- bare Cu(111), ordered monolayer of the carboxylic acid C12H22O2 (R-COOH → RCOO* + ½ H2, R = undec-10-enyl), 4.55 molecules per nm², 1 per cell: optB88-vdW on rev-vdW-DF2 geometries (remark: this kind of calculation missed its lab check; such changes were mostly too negative; noisy by about 0.05 eV) work function shift ΔΦ on coating -0.64 eV
- bare α-Al2O3(0001), ordered monolayer of the carboxylic acid C5H10O2 (R-COOH → RCOO* + H*, R = butyl, H* on a surface anion), 3.41 molecules per nm², 2 per cell: rev-vdW-DF2 (remark: this kind of calculation missed its lab check; such changes were mostly too negative; a surface atom has sunk, which raises the work function, and another form may be as low) coating-induced work function change Δφ from the vacuum level shift under flat-band conditions 0.52 eV
- unmodified tungsten (110), ordered monolayer of the thiol C11H22S (R-SH → RS* + ½ H2, R = undec-10-enyl), surface density 4.72 molecules per nm², 1 in each cell: BEEF-vdW on rev-vdW-DF2 geometries (remark: this kind of calculation missed its lab check; such changes were mostly too negative) work function shift ΔΦ on coating -1.78 eV
- unmodified molybdenum (110), ordered monolayer of the carboxylic acid C13H10O2 (R-COOH → RCOO* + ½ H2, R = biphenyl-4-yl), surface density 4.77 molecules per nm², 2 in each cell: r²SCAN+rVV10 on rev-vdW-DF2 geometries (remark: this kind of calculation missed its lab check; such changes were mostly too negative) work function shift ΔΦ on coating -2.08 eV